## Mg₂ZnAs₂ (P3m1)
r2SCAN results
largest shear thickness coupling k2: 9.3 %
largest clamped film e31f: 0.96 C/m²
largest harvesting figure: 3.5 GPa

## CaLaGa₃OS₆ (P2₁)
r2SCAN results
largest shear thickness coupling k2: 0.7 %
largest clamped film e31f: 0.23 C/m²
largest harvesting figure: 0.56 GPa

## NaB(OH)₄ (P2₁2₁2₁)
r2SCAN results
largest shear thickness coupling k2: 11.8 %
largest clamped film e31f: 0.55 C/m²
largest harvesting figure: 4.9 GPa

## hawleyite (CdS)
r2SCAN results
largest shear thickness coupling k2: 4.0 %
largest clamped film e31f: 0.33 C/m²
largest harvesting figure: 1.3 GPa

## NiCr₃(PO₄)₄ (Pm)
r2SCAN+U and HSE06 results
largest shear thickness coupling k2: 1.0 %
largest clamped film e31f: 0.23 C/m²
largest harvesting figure: 0.7 GPa

## MgZn₂BeO₄ (I-42m)
r2SCAN results
largest shear thickness coupling k2: 8.6 %
largest clamped film e31f: 0.88 C/m²
largest harvesting figure: 11.0 GPa

## ordered CdSe₀.₅S₀.₅ (P3m1)
r2SCAN+rVV10 and r2SCAN results
largest shear thickness coupling k2: 5.0 %
largest clamped film e31f: 0.42 C/m²
largest harvesting figure: 2.1 GPa

## Ti2Fe3As2 (R3m)
r2SCAN results
largest shear thickness coupling k2: 0.5 %
largest clamped film e31f: 0.64 C/m²
largest harvesting figure: 0.82 GPa

## InGa2N3 (Cmc21)
r2SCAN results
largest shear thickness coupling k2: 4.0 %
largest clamped film e31f: 0.85 C/m²
largest harvesting figure: 6.5 GPa

## Cu2ZnSiSe4 (I-42m)
r2SCAN results
largest shear thickness coupling k2: 0.0 %
largest clamped film e31f: 0.02 C/m²
largest harvesting figure: 0 GPa

## BaBe2Si2O7 (Pmn21)
r2SCAN results
largest shear thickness coupling k2: 0.5 %
largest clamped film e31f: 0.28 C/m²
largest harvesting figure: 0.97 GPa

## Zn₂GeSiP₄ (I-4)
r2SCAN results
largest shear thickness coupling k2: 0.0 %
largest clamped film e31f: 0.09 C/m²
largest harvesting figure: 0.1 GPa

## Na₂ThF₆ (P321)
r2SCAN results
largest shear thickness coupling k2: 3.3 %
largest clamped film e31f: 0.35 C/m²
largest harvesting figure: 2.1 GPa

## In₂SnSe₅ (P1)
r2SCAN+rVV10 and r2SCAN results
largest shear thickness coupling k2: 5.5 %
largest clamped film e31f: 0.48 C/m²
largest harvesting figure: 2.0 GPa

## ZnInGaO₄ (R3m)
r2SCAN results
largest shear thickness coupling k2: 2.8 %
largest clamped film e31f: 0.59 C/m²
largest harvesting figure: 3.0 GPa

## YInO₃ (P6₃cm)
r2SCAN results
largest shear thickness coupling k2: 0.0 %
largest clamped film e31f: 0.04 C/m²
largest harvesting figure: 0 GPa

## ZnInAlSe₄ (I-4)
r2SCAN+rVV10 and r2SCAN results
largest shear thickness coupling k2: 1.3 %
largest clamped film e31f: 0.19 C/m²
largest harvesting figure: 0.45 GPa

## Ag₄CdGe₂S₇ (Cc)
r2SCAN results
largest shear thickness coupling k2: 5.8 %
largest clamped film e31f: 0.48 C/m²
largest harvesting figure: 2.5 GPa

## BiMg₂FeO₆ (R3)
r2SCAN+U and HSE06 results
largest shear thickness coupling k2: 2.1 %
largest clamped film e31f: 0.53 C/m²
largest harvesting figure: 2.1 GPa

## HgGa4P4Se (R3m)
r2SCAN results
largest shear thickness coupling k2: 2.8 %
largest clamped film e31f: 0.44 C/m²
largest harvesting figure: 1.5 GPa

## Y3Cu3Sb4 (I-43d)
r2SCAN results
largest shear thickness coupling k2: 3.7 %
largest clamped film e31f: 0.80 C/m²
largest harvesting figure: 2.3 GPa

## BaY₆Si₃B₆O₂₄F₂ (P3m1)
r2SCAN results
largest shear thickness coupling k2: 2.2 %
largest clamped film e31f: 0.26 C/m²
largest harvesting figure: 0.78 GPa

## Sr₂YAlTe₅ (Cmc2₁)
r2SCAN+rVV10 and r2SCAN results
largest shear thickness coupling k2: 0.8 %
largest clamped film e31f: 0.27 C/m²
largest harvesting figure: 0.55 GPa

## Ba₂BiInSe₅ (Cmc2₁)
r2SCAN+rVV10 and r2SCAN results
largest shear thickness coupling k2: 1.7 %
largest clamped film e31f: 0.39 C/m²
largest harvesting figure: 1.1 GPa

## SrTeS₃ (Pna2₁)
r2SCAN+rVV10 and r2SCAN results
largest shear thickness coupling k2: 9.7 %
largest clamped film e31f: 0.33 C/m²
largest harvesting figure: 0.87 GPa

## SrGeO₃ (P2₁2₁2₁)
r2SCAN results
largest shear thickness coupling k2: 0.5 %
largest clamped film e31f: 0.17 C/m²
largest harvesting figure: 0.34 GPa

## CuHg2AlS4 (I-4)
r2SCAN results
largest shear thickness coupling k2: 5.1 %
largest clamped film e31f: 0.57 C/m²
largest harvesting figure: 2.2 GPa

## Gd₃ScO₆ (Cmc2₁)
r2SCAN and HSE06 results
largest shear thickness coupling k2: 2.7 %
largest clamped film e31f: 0.58 C/m²
largest harvesting figure: 2.4 GPa

## Tb₃Cu₃Sb₄ (I-43d)
r2SCAN results
largest shear thickness coupling k2: 3.1 %
largest clamped film e31f: 0.74 C/m²
largest harvesting figure: 2.0 GPa

## BaGe₄O₉ (P321)
r2SCAN results
largest shear thickness coupling k2: 0.3 %
largest clamped film e31f: 0.17 C/m²
largest harvesting figure: 0.33 GPa

## CuMn₂InSe₄ (I-42m)
r2SCAN+rVV10 and HSE06 results
largest shear thickness coupling k2: 0.8 %
largest clamped film e31f: 0.14 C/m²
largest harvesting figure: 0.25 GPa

## HfSnTe4 (Cmc21)
r2SCAN+rVV10 and r2SCAN results
largest shear thickness coupling k2: 4.6 %
largest clamped film e31f: 0.25 C/m²
largest harvesting figure: 0.58 GPa